In experiments on CsH (Fm-3m), the formation enthalpy is -50 kJ/mol (cubic). With r2SCAN, we obtain for rock-salt CsH (space group Fm-3m) a formation energy from the elements of -0.26 eV per atom.
With HSE06, we obtain for monoclinic ZrTi3O8 (space group P2) a formation energy from the elements of -3.27 eV per atom.
With r2SCAN+rVV10, we obtain for cubic Tl3TaSe4 (space group I-43m) a formation energy from the elements of -0.68 eV per atom.
Calculations on tetragonal Rb4Au3Br (space group P4/mmm) with r2SCAN yield a formation energy from the elements of -0.71 eV per atom.